| Formula | Symmetry | Theory | Result |
|---|---|---|---|
| La1 Lu1 O8 W2 | #5 | DFT-r2SCAN | average distance from Lu to its 8 nearest neighbors 2.346 Å; average distance from La to its 8 nearest neighbors 2.483 Å |
| Lu1 O4 W1 | #15 | DFT-r2SCAN | average distance from Lu to its 8 nearest neighbors 2.318 Å |
| La1 Lu1 N4 O2 Ta2 | #42 | DFT-r2SCAN | average distance from Lu to its 8 nearest neighbors 2.572 Å |